- TaCu3Zn2 [P4/mmm]: DFT (PBEsol) (remark: without LO-TO splitting) highest zone-center phonon frequency 225 cm⁻¹
- Ga7PBi6 [I-4m2, tetragonal]: MACE-MPA-0 (machine-learned potential) lowest optical phonon at the zone centre (negative if imaginary) 26.03 cm⁻¹
- L12 Al3Ti: DFT (PBEsol) density of states within about 0.2 eV of the Fermi level 0.599 states/eV per atom, mean Fermi velocity 5.058 10⁵ m/s
- β1-Cu3Al [Fm-3m], +1% biaxial strain in the (111) plane: DFT-LDA density of states within about 0.2 eV of the Fermi level 0.255 states/eV per atom, mean Fermi velocity 12.08 10⁵ m/s, energy relative to the unstrained cell 3.148 meV/atom, mean in-plane stress, positive in tension 4.089 GPa
- V4SiSnC2 [P-6m2, hexagonal]: PET-MAD-S 1.6 (machine-learned potential) lowest optical phonon at the zone centre (negative if imaginary) 100.3 cm⁻¹
- Ga3In2BP6 [Pmm2, orthorhombic]: r²SCAN+D4 theoretical smallest direct gap 0.651 eV
- Mn2SrNAs [Cmcm, orthorhombic]: DFT (PBEsol) density 6.371 g/cm³, mean distance to the nearest neighbour 2.110 Å, lattice constant a 3.854 Å, lattice constant b 10.87 Å, lattice constant c 7.130 Å, mean distance from the Sr site to its 4 nearest neighbours 2.668 Å
- Li [Im-3m]: r2SCAN meta-GGA density of states within about 0.4 eV of the Fermi level 0.445 states/eV per atom
- In2ScGaN4 [Cm, monoclinic], (100) plane strained biaxially by +2%: DFT (PBEsol) (remark: without LO-TO splitting) highest zone-center phonon frequency 574 cm⁻¹
- Zn4AuTi [P6/mmm, hexagonal], in the unit cell of ZrAuZn4: HSE06 hybrid DFT density of states within about 0.2 eV of the Fermi level 0.435 states/eV per atom
- HgBa2 [I4/mmm, tetragonal]: HISS density of states within about 0.2 eV of the Fermi level 0.916 states/eV per atom, mean Fermi velocity 4.597 10⁵ m/s
- SrMgZrPt2 [I-4m2], on the lattice of SrMgTiPt2: optB86b-vdW density of states within about 0.2 eV of the Fermi level 0.815 states/eV per atom